Calculated properties

| crystal | system | method | remark | result |
|---|---|---|---|---|
| anation of [Al(H2O)6]³⁺ by HO2⁻ in aqueous medium to yield [Al(HO2)(H2O)5]²⁺ and H2O | ligand, in any protonation state: peroxide | DLPNO-CCSD(T)/CBS//B3LYP-D4 plus ωB97M-V/SMD solvation with no outer waters | the same calculation in ωB97M-V/SMD missed its lab check; the method's mean absolute error on like measurements is 9.5 log units | log10 of the binding constant at 25 °C 19.2 |
| the aqueous equilibrium [Al(H2O)6]³⁺ + CH4N2O ⇌ [Al(CH4N2O)(H2O)5]³⁺ + H2O | ligand, in any protonation state: urea | ωB97M-V/C-PCM//B3LYP-D4 with no outer waters | the same calculation in ωB97M-V/SMD missed its lab check | log10 of the binding constant at 25 °C 5.5 |
| [In(H2O)6]³⁺(aq) + F⁻(aq) ⇌ [InF(H2O)5]²⁺(aq) + H2O | - | DLPNO-CCSD(T)/CBS//B3LYP-D4 plus ωB97M-V/SMD solvation with no outer waters | the same calculation in ωB97M-V/SMD missed its lab check; the method's mean absolute error on like measurements is 9.5 log units | log10 of the binding constant at 25 °C 23.0 |
| reaction of [Pd(H2O)4]²⁺ with NO3⁻ in water to give [Pd(NO3)(H2O)3]⁺ and H2O | ligand, in any protonation state: nitrate | PBE0-D3(BJ)/SMD//B3LYP-D4 with no outer waters | the same calculation in ωB97M-V/SMD missed its lab check; the method's mean absolute error on like measurements is 8.8 log units | log10 of the binding constant at 25 °C 5.4 |
| conversion of [Pt(H2O)4]²⁺ to dissolved [Pt(C2O4)(H2O)2] in water with uptake of one C2O4²⁻ and loss of 2 H2O | ligand, in any protonation state: oxalate | PBE0-D3(BJ)/SMD//B3LYP-D4 with no outer waters | the same calculation in ωB97M-V/SMD missed its lab check; the method's mean absolute error on like measurements is 8.8 log units | log10 of the binding constant at 25 °C 25.1 |
| the aqueous equilibrium [Fe(H2O)6]³⁺ + C5H7O2⁻ ⇌ [Fe(C5H7O2)(H2O)4]²⁺ + 2 H2O | ligand, in any protonation state: acetylacetonate | ωB97M-V/SMD//B3LYP-D4 with 12 explicit outer waters | this method missed its lab check; the method's mean absolute error on like measurements is 1.8 log units | log10 of the binding constant at 25 °C 13.9; standard Gibbs energy of reaction at 25 °C -79.1 kJ/mol |
| the aqueous equilibrium [Ru(C3H4N2)(H2O)5]³⁺ + C3H4N2 ⇌ [Ru(C3H4N2)2(H2O)4]³⁺ + H2O | ligand, in any protonation state: pyrazole | LC-ωPBE-D3(BJ)/SMD//B3LYP-D4 with no outer waters | the same calculation in ωB97M-V/SMD missed its lab check; the method's mean absolute error on like measurements is 8.8 log units | log10 of the binding constant at 25 °C 8.7 |
| complexation equilibrium [Co(H2O)6]²⁺ + C3H6NO2⁻ ⇌ [Co(C3H6NO2)(H2O)4]⁺ + 2 H2O in water | ligand, in any protonation state: β-alaninate | PBE0-D3(BJ)/SMD//B3LYP-D4 with no outer waters | the same calculation in ωB97M-V/SMD missed its lab check; the method's mean absolute error on like measurements is 8.8 log units | log10 of the binding constant at 25 °C 13.4 |
| reaction [Y(H2O)8]³⁺ + C2O4²⁻ ⇌ [Y(C2O4)(H2O)7]⁺ + H2O in aqueous solution | ligand, in any protonation state: oxalate | ωB97M-V/SMD//B3LYP-D4 with no outer waters | this method missed its lab check; the method's mean absolute error on like measurements is 8.1 log units | log10 of the binding constant at 25 °C 12.8; standard Gibbs energy of reaction at 25 °C -73.0 kJ/mol |
| reaction [Cu(H2O)4]⁺ + NO2⁻ ⇌ [Cu(NO2)(H2O)3] + H2O in water | ligand, in any protonation state: nitrite | ωB97M-V/SMD//B3LYP-D4 with 12 explicit outer waters plus a DLPNO-CCSD(T) correction found without them | the same calculation in ωB97M-V/SMD missed its lab check; the method's mean absolute error on like measurements is 2.3 log units | log10 of the binding constant at 25 °C 4.8 |
| the aqueous equilibrium [In(H2O)6]³⁺ + C7H6N2 ⇌ [In(C7H6N2)(H2O)5]³⁺ + H2O | ligand, in any protonation state: benzimidazole | ωB97M-V/SMD//B3LYP-D4 with no outer waters | this method missed its lab check; the method's mean absolute error on like measurements is 8.1 log units | log10 of the binding constant at 25 °C 5.0; standard Gibbs energy of reaction at 25 °C -28.5 kJ/mol |
| aqueous complexation reaction [Pt(H2O)4]2+ + NH3 = [Pt(NH3)(H2O)3]2+ + H2O | - | ωB97M-V/C-PCM//B3LYP-D4 with no outer waters | the same calculation in ωB97M-V/SMD missed its lab check | log10 of the binding constant at 25 °C 18.7 |
| aqueous complexation reaction [Fe(NH3)2(H2O)4]2+ + NH3 = [Fe(NH3)3(H2O)3]2+ + H2O | - | LC-ωPBE-D3(BJ)/SMD//B3LYP-D4 with no outer waters | the same calculation in ωB97M-V/SMD missed its lab check; the method's mean absolute error on like measurements is 8.8 log units | log10 of the binding constant at 25 °C 4.6 |
| reaction of [Ru(CH3N5)(OH)(H2O)4]²⁺ with CH2N5⁻ in water to give [Ru(CH3N5)2(OH)2(H2O)2]⁺ and H2O | ligand, in any protonation state: 5-aminotetrazolate | LC-ωPBE-D3(BJ)/SMD//B3LYP-D4 with no outer waters | the same calculation in ωB97M-V/SMD missed its lab check; the method's mean absolute error on like measurements is 8.8 log units | log10 of the binding constant at 25 °C 16.7 |
| the aqueous equilibrium [Fe(H2O)6]³⁺ + P2O7⁴⁻ ⇌ [Fe(HP2O7)(OH)(H2O)3]⁻ + 2 H2O | ligand, in any protonation state: pyrophosphate | PBE0-D3(BJ)/SMD//B3LYP-D4 with 12 explicit outer waters | the same calculation in ωB97M-V/SMD missed its lab check; the method's mean absolute error on like measurements is 2.2 log units | log10 of the binding constant at 25 °C 16.3 |
| the aqueous equilibrium [MoF(H2O)5]²⁺ + F⁻ ⇌ [MoF2(H2O)4]⁺ + H2O | - | PBE0-D3(BJ)/SMD//B3LYP-D4 with no outer waters | the same calculation in ωB97M-V/SMD missed its lab check; the method's mean absolute error on like measurements is 8.8 log units | log10 of the binding constant at 25 °C 19.1 |
| inner-sphere complexation of [Ni(H2O)6]²⁺ with I⁻ in water to give [NiI(H2O)5]⁺ and H2O | - | ωB97M-V/SMD//B3LYP-D4 with 12 explicit outer waters | this method missed its lab check; the method's mean absolute error on like measurements is 1.8 log units | log10 of the binding constant at 25 °C -1.6; standard Gibbs energy of reaction at 25 °C 8.9 kJ/mol |
| anation of [Ru(H2O)6]³⁺ by C6H5O⁻ in aqueous medium to yield [Ru(C6H5O)(H2O)5]²⁺ and H2O | ligand, in any protonation state: phenolate | PBE0-D3(BJ)/SMD//B3LYP-D4 with 12 explicit outer waters | the same calculation in ωB97M-V/SMD missed its lab check; the method's mean absolute error on like measurements is 2.2 log units | log10 of the binding constant at 25 °C 10.0 |
| the aqueous equilibrium [Bi(H2O)8]³⁺ + H2PO4⁻ ⇌ [Bi(H2PO4)(H2O)7]²⁺ + H2O | ligand, in any protonation state: phosphate | PBE0-D3(BJ)/SMD//B3LYP-D4 with no outer waters | the same calculation in ωB97M-V/SMD missed its lab check; the method's mean absolute error on like measurements is 8.8 log units | log10 of the binding constant at 25 °C 7.4 |
| reaction of [Zn(H2O)6]²⁺ with NO3⁻ in water to give [Zn(NO3)(H2O)5]⁺ and H2O | ligand, in any protonation state: nitrate | ωB97M-V/SMD//B3LYP-D4 with no outer waters | this method missed its lab check; the method's mean absolute error on like measurements is 8.1 log units | log10 of the binding constant at 25 °C 0.3; standard Gibbs energy of reaction at 25 °C -1.9 kJ/mol |
| aqueous equilibrium [AuI2]⁻ + I⁻ ⇌ [AuI3]²⁻ | - | ωB97M-V/C-PCM//B3LYP-D4 with no outer waters | the same calculation in ωB97M-V/SMD missed its lab check | log10 of the binding constant at 25 °C -4.7 |
| the aqueous equilibrium [Cu(H2O)6]²⁺ + I⁻ ⇌ [CuI(H2O)4]⁺ + 2 H2O | - | LC-ωPBE-D3(BJ)/SMD//B3LYP-D4 with no outer waters | the same calculation in ωB97M-V/SMD missed its lab check; the method's mean absolute error on like measurements is 8.8 log units | log10 of the binding constant at 25 °C 8.9 |
| aqueous equilibrium [Ba(H2O)9]²⁺ + C2H4O7P2⁴⁻ ⇌ [Ba(C2H4O7P2)(H2O)6]²⁻ + 3 H2O | ligand, in any protonation state: 1-hydroxyethane-1,1-diphosphonate | LC-ωPBE-D3(BJ)/SMD//B3LYP-D4 with no outer waters | the same calculation in ωB97M-V/SMD missed its lab check; the method's mean absolute error on like measurements is 8.8 log units | log10 of the binding constant at 25 °C 18.1 |
| the aqueous equilibrium [WF6(H2O)] + F⁻ ⇌ [WF7]⁻ + H2O | - | ωB97M-V/SMD//B3LYP-D4 with 12 explicit outer waters plus a DLPNO-CCSD(T) correction found without them | the same calculation in ωB97M-V/SMD missed its lab check; the method's mean absolute error on like measurements is 2.3 log units; a species often fell apart among outer waters | log10 of the binding constant at 25 °C 5.9 |
| aqueous equilibrium [Al(SO4)(H2O)5]⁺ + SO4²⁻ ⇌ [Al(SO4)2(H2O)4]⁻ + H2O | ligand, in any protonation state: sulfate | ωB97M-V/SMD//B3LYP-D4 with 12 explicit outer waters | this method missed its lab check; the method's mean absolute error on like measurements is 1.8 log units | log10 of the binding constant at 25 °C 1.7; standard Gibbs energy of reaction at 25 °C -9.9 kJ/mol |
| aqueous complexation of the [Cu(H2O)4]⁺ cation by the C2H3N4⁻ anion to produce [Cu(C2H4N4)(OH)] + 3 H2O | ligand, in any protonation state: 3-amino-1,2,4-triazole | PBE0-D3(BJ)/SMD//B3LYP-D4 with no outer waters | the same calculation in ωB97M-V/SMD missed its lab check; the method's mean absolute error on like measurements is 8.8 log units | log10 of the binding constant at 25 °C 18.1 |
| the aqueous equilibrium [Cr(H2O)6]³⁺ + C4H4O6²⁻ ⇌ [Cr(C4H4O6)(H2O)4]⁺ + 2 H2O | ligand, in any protonation state: L-tartrate | LC-ωPBE-D3(BJ)/SMD//B3LYP-D4 with no outer waters | the same calculation in ωB97M-V/SMD missed its lab check; the method's mean absolute error on like measurements is 8.8 log units | log10 of the binding constant at 25 °C 22.7 |
| complex formation equilibrium [Al(H2O)6]³⁺ + C4H4O6²⁻ ⇄ [Al(C4H4O6)(H2O)4]⁺ + 2 H2O in aqueous medium | ligand, in any protonation state: L-tartrate | r2SCAN-D4/SMD//B3LYP-D4 with 12 explicit outer waters | the same calculation in ωB97M-V/SMD missed its lab check; the method's mean absolute error on like measurements is 1.9 log units | log10 of the binding constant at 25 °C 7.2 |
| aqueous ligand substitution [CoF4(H2O)2]⁻ + F⁻ → [CoF5(H2O)]²⁻ + H2O | - | ωB97M-V/SMD//B3LYP-D4 with no outer waters | this method missed its lab check; the method's mean absolute error on like measurements is 8.1 log units; a species may have a lower form | log10 of the binding constant at 25 °C 8.4; standard Gibbs energy of reaction at 25 °C -47.9 kJ/mol |
| aqueous complexation of the [Cu(H2O)4]⁺ cation by the C2H2N3⁻ anion to produce [Cu(C2H3N3)(OH)] + 3 H2O | ligand, in any protonation state: 1,2,4-triazole | ωB97M-V/SMD//B3LYP-D4 with 12 explicit outer waters plus a DLPNO-CCSD(T) correction found without them | the same calculation in ωB97M-V/SMD missed its lab check; the method's mean absolute error on like measurements is 2.3 log units | log10 of the binding constant at 25 °C 10.1 |
| the aqueous equilibrium [Ni(H2O)6]²⁺ + H2PO4⁻ ⇌ [Ni(H2PO4)(H2O)5]⁺ + H2O | ligand, in any protonation state: phosphate | LC-ωPBE-D3(BJ)/SMD//B3LYP-D4 with no outer waters | the same calculation in ωB97M-V/SMD missed its lab check; the method's mean absolute error on like measurements is 8.8 log units | log10 of the binding constant at 25 °C 6.2 |
| the aqueous equilibrium [Ru(H2O)6]³⁺ + CH3S⁻ ⇌ [Ru(CH3S)(H2O)5]²⁺ + H2O | ligand, in any protonation state: methanethiolate | ωB97M-V/SMD//B3LYP-D4 with no outer waters | this method missed its lab check; the method's mean absolute error on like measurements is 8.1 log units | log10 of the binding constant at 25 °C 35.0; standard Gibbs energy of reaction at 25 °C -200.0 kJ/mol |